{"formula": "o-HfO2", "sg": "Pca2_1", "case": "carbon at the oxygen position, O site with 4 Hf ligands, mean bond length 2.18 Å, net spin moment 1 μB when the charge is -1 and 0 μB when it is -2", "xc": "DFT-HSE06", "remark": "such values missed their lab check", "structural relaxation energy of the q = -1 state from the atomic positions of the q = -2 state [eV]": 1.05, "dimensionless Huang–Rhys coupling constant S for the defect relaxing in charge state -1 from its charge -2 geometry": 32, "effective phonon energy ħΩ in charge state -1, along the -1/-2 configuration coordinate [meV]": 26, "structural relaxation energy of the q = -2 state from the atomic positions of the q = -1 state [eV]": 1.08, "dimensionless Huang–Rhys coupling constant S for the defect relaxing in charge state -2 from its charge -1 geometry": 32, "effective phonon energy ħΩ in charge state -2, along the -1/-2 configuration coordinate [meV]": 27}
{"formula": "c-Si", "case": "complex of an interstitial oxygen atom and a substitutional sulfur impurity, net magnetization 1 μB (q = +1), 0 μB (q = 0), metastable geometry for q = 0", "xc": "DFT-r2SCAN", "remark": "such values missed their lab check", "structural relaxation energy of the q = +1 state from the atomic positions of the q = 0 state [eV]": 0.07, "structural relaxation energy of the q = 0 state from the atomic positions of the q = +1 state [eV]": 0.04}
{"formula": "α-Al2O3", "sg": "R-3c", "case": "interstitial silver atom, net magnetization 1 μB (q = 0), 0 μB (q = -1), metastable geometry for q = 0", "xc": "DD-r2SCAN", "remark": "one charge is never the lowest (negative U); such values missed their lab check", "structural relaxation energy of the q = 0 state from the atomic positions of the q = -1 state [eV]": 2.01, "dimensionless Huang–Rhys coupling constant S for the defect relaxing in charge state 0 from its charge -1 geometry": 60, "effective phonon energy ħΩ in charge state 0, along the 0/-1 configuration coordinate [meV]": 29, "structural relaxation energy of the q = -1 state from the atomic positions of the q = 0 state [eV]": 1.94, "dimensionless Huang–Rhys coupling constant S for the defect relaxing in charge state -1 from its charge 0 geometry": 39, "effective phonon energy ħΩ in charge state -1, along the 0/-1 configuration coordinate [meV]": 44}
{"formula": "HfSiO4", "sg": "I41/amd", "case": "Ti on Hf's site, net spin 1 μB at charge -1 and 2 μB at charge -2", "xc": "DFT-r2SCAN", "remark": "from an extrapolated curve; such values missed their lab check", "structural relaxation energy of the q = -2 state from the atomic positions of the q = -1 state [eV]": 0.90, "dimensionless Huang–Rhys coupling constant S for the defect relaxing in charge state -2 from its charge -1 geometry": 21}
{"formula": "A-type La2O3", "case": "copper at the lanthanum position, spin-polarized, total moment 1 μB at charge state +1 and 0 μB at charge state 0", "xc": "DFT-r2SCAN", "remark": "it has rearranged away from the named sites; the same atoms are lower as another defect; from an extrapolated curve; such values missed their lab check", "structural relaxation energy of the q = +1 state from the atomic positions of the q = 0 state [eV]": 0.45, "dimensionless Huang–Rhys coupling constant S for the defect relaxing in charge state +1 from its charge 0 geometry": 14}
{"formula": "β-Ga2O3", "sg": "C2/m", "case": "Se on O's site, on the O site with 3 Ga neighbours at a mean 1.91 Å, net spin 1 μB at charge +3 and 0 μB at charge +2", "xc": "DFT-r2SCAN", "remark": "one charge is never the lowest (negative U); from an extrapolated curve; such values missed their lab check", "structural relaxation energy of the q = +3 state from the atomic positions of the q = +2 state [eV]": 0.86, "dimensionless Huang–Rhys coupling constant S for the defect relaxing in charge state +3 from its charge +2 geometry": 31}
{"formula": "4H-SiC", "sg": "P63mc", "case": "As on Si's site next to interstitial H, on the quasi-cubic site of Si, net spin 1 μB at charge +1 and 0 μB at charge 0, in a metastable form at charge +1", "xc": "DD-r2SCAN", "remark": "one charge is never the lowest (negative U); such values missed their lab check", "structural relaxation energy of the q = +1 state from the atomic positions of the q = 0 state [eV]": 0.56, "dimensionless Huang–Rhys coupling constant S for the defect relaxing in charge state +1 from its charge 0 geometry": 8.3, "effective phonon energy ħΩ in charge state +1, along the +1/0 configuration coordinate [meV]": 62, "structural relaxation energy of the q = 0 state from the atomic positions of the q = +1 state [eV]": 0.66, "dimensionless Huang–Rhys coupling constant S for the defect relaxing in charge state 0 from its charge +1 geometry": 8.9, "effective phonon energy ħΩ in charge state 0, along the +1/0 configuration coordinate [meV]": 70}
{"formula": "alpha-quartz SiO2", "sg": "P3221", "case": "C on O's site next to interstitial Cu, net spin 1 μB at charge +2 and 2 μB at charge +1", "xc": "DD-r2SCAN", "remark": "may be a broken-symmetry spin state; the spin is unsure; such values missed their lab check", "structural relaxation energy of the q = +2 state from the atomic positions of the q = +1 state [eV]": 1.39, "structural relaxation energy of the q = +1 state from the atomic positions of the q = +2 state [eV]": 1.34}
{"formula": "m-ZrO2", "case": "zirconium self-interstitial, spin-polarized, total moment 0 μB at charge state +4 and 1 μB at charge state +3", "xc": "DD-r2SCAN", "remark": "an unsure charge correction; such values missed their lab check", "structural relaxation energy of the q = +4 state from the atomic positions of the q = +3 state [eV]": 0.87, "dimensionless Huang–Rhys coupling constant S for the defect relaxing in charge state +4 from its charge +3 geometry": 16, "effective phonon energy ħΩ in charge state +4, along the +4/+3 configuration coordinate [meV]": 47, "structural relaxation energy of the q = +3 state from the atomic positions of the q = +4 state [eV]": 0.88, "dimensionless Huang–Rhys coupling constant S for the defect relaxing in charge state +3 from its charge +4 geometry": 16, "effective phonon energy ħΩ in charge state +3, along the +4/+3 configuration coordinate [meV]": 47}
{"formula": "HfZrO4", "sg": "Pc", "case": "rhodium at the hafnium position, spin-polarized, total moment 0 μB at charge state -1 and 1 μB at charge state -2", "xc": "HISS", "remark": "such values missed their lab check", "structural relaxation energy of the q = -1 state from the atomic positions of the q = -2 state [eV]": 1.52, "dimensionless Huang–Rhys coupling constant S for the defect relaxing in charge state -1 from its charge -2 geometry": 35, "effective phonon energy ħΩ in charge state -1, along the -1/-2 configuration coordinate [meV]": 40, "structural relaxation energy of the q = -2 state from the atomic positions of the q = -1 state [eV]": 1.66, "dimensionless Huang–Rhys coupling constant S for the defect relaxing in charge state -2 from its charge -1 geometry": 45, "effective phonon energy ħΩ in charge state -2, along the -1/-2 configuration coordinate [meV]": 33}
{"formula": "MgO", "sg": "Fm-3m", "case": "Co on Mg's site, net spin 2 μB at charge +1 and 3 μB at charge 0, in a metastable form at charge +1", "xc": "DFT-r2SCAN", "remark": "a lower electronic state was found; such values missed their lab check", "structural relaxation energy of the q = +1 state from the atomic positions of the q = 0 state [eV]": 1.15, "dimensionless Huang–Rhys coupling constant S for the defect relaxing in charge state +1 from its charge 0 geometry": 17, "effective phonon energy ħΩ in charge state +1, along the +1/0 configuration coordinate [meV]": 59, "structural relaxation energy of the q = 0 state from the atomic positions of the q = +1 state [eV]": 1.37, "dimensionless Huang–Rhys coupling constant S for the defect relaxing in charge state 0 from its charge +1 geometry": 20, "effective phonon energy ħΩ in charge state 0, along the +1/0 configuration coordinate [meV]": 62}
{"formula": "C", "sg": "Fd-3m", "case": "interstitial C, net spin 1 μB at charge +1 and 0 μB at charge 0", "xc": "HISS", "remark": "the spin is unsure; may be a broken-symmetry spin state; such values missed their lab check", "structural relaxation energy of the q = +1 state from the atomic positions of the q = 0 state [eV]": 0.13, "dimensionless Huang–Rhys coupling constant S for the defect relaxing in charge state +1 from its charge 0 geometry": 1.6, "effective phonon energy ħΩ in charge state +1, along the +1/0 configuration coordinate [meV]": 85, "structural relaxation energy of the q = 0 state from the atomic positions of the q = +1 state [eV]": 0.18, "dimensionless Huang–Rhys coupling constant S for the defect relaxing in charge state 0 from its charge +1 geometry": 2.4, "effective phonon energy ħΩ in charge state 0, along the +1/0 configuration coordinate [meV]": 76}
{"formula": "wurtzite AlN", "sg": "P6_3mc", "case": "complex of a nitrogen vacancy and silicon at the aluminum position, spin-polarized, total moment 0 μB at charge state +2 and 1 μB at charge state +1", "xc": "HISS", "remark": "the pair isn't bound at some charges; such values missed their lab check", "structural relaxation energy of the q = +2 state from the atomic positions of the q = +1 state [eV]": 0.97, "dimensionless Huang–Rhys coupling constant S for the defect relaxing in charge state +2 from its charge +1 geometry": 23, "effective phonon energy ħΩ in charge state +2, along the +2/+1 configuration coordinate [meV]": 36, "structural relaxation energy of the q = +1 state from the atomic positions of the q = +2 state [eV]": 1.02, "dimensionless Huang–Rhys coupling constant S for the defect relaxing in charge state +1 from its charge +2 geometry": 22, "effective phonon energy ħΩ in charge state +1, along the +2/+1 configuration coordinate [meV]": 41}
{"formula": "wurtzite ZnO", "sg": "P6_3mc", "case": "arsenic at the oxygen position, spin-polarized, total moment 1 μB at charge state 0 and 0 μB at charge state -1", "xc": "DFT-HSE06", "remark": "such values missed their lab check", "structural relaxation energy of the q = 0 state from the atomic positions of the q = -1 state [eV]": 0.62, "dimensionless Huang–Rhys coupling constant S for the defect relaxing in charge state 0 from its charge -1 geometry": 21, "effective phonon energy ħΩ in charge state 0, along the 0/-1 configuration coordinate [meV]": 23, "structural relaxation energy of the q = -1 state from the atomic positions of the q = 0 state [eV]": 0.63, "dimensionless Huang–Rhys coupling constant S for the defect relaxing in charge state -1 from its charge 0 geometry": 21, "effective phonon energy ħΩ in charge state -1, along the 0/-1 configuration coordinate [meV]": 23}
{"formula": "diamond-cubic Ge", "case": "substitutional technetium impurity, spin-polarized, total moment 1 μB at charge state 0 and 0 μB at charge state -1", "xc": "DFT-HSE06", "remark": "such values missed their lab check", "structural relaxation energy of the q = 0 state from the atomic positions of the q = -1 state [eV]": 0.06, "dimensionless Huang–Rhys coupling constant S for the defect relaxing in charge state 0 from its charge -1 geometry": 2.7, "effective phonon energy ħΩ in charge state 0, along the 0/-1 configuration coordinate [meV]": 21, "structural relaxation energy of the q = -1 state from the atomic positions of the q = 0 state [eV]": 0.06, "dimensionless Huang–Rhys coupling constant S for the defect relaxing in charge state -1 from its charge 0 geometry": 2.7, "effective phonon energy ħΩ in charge state -1, along the 0/-1 configuration coordinate [meV]": 22}
{"formula": "wurtzite GaN", "sg": "P6_3mc", "case": "complex of a nitrogen vacancy and iron at the gallium position, spin-polarized, total moment 4 μB at charge state +2 and 5 μB at charge state +1", "xc": "DFT-HSE06", "remark": "such values missed their lab check", "structural relaxation energy of the q = +2 state from the atomic positions of the q = +1 state [eV]": 0.92, "dimensionless Huang–Rhys coupling constant S for the defect relaxing in charge state +2 from its charge +1 geometry": 57, "effective phonon energy ħΩ in charge state +2, along the +2/+1 configuration coordinate [meV]": 14, "structural relaxation energy of the q = +1 state from the atomic positions of the q = +2 state [eV]": 1.05, "dimensionless Huang–Rhys coupling constant S for the defect relaxing in charge state +1 from its charge +2 geometry": 45, "effective phonon energy ħΩ in charge state +1, along the +2/+1 configuration coordinate [meV]": 21}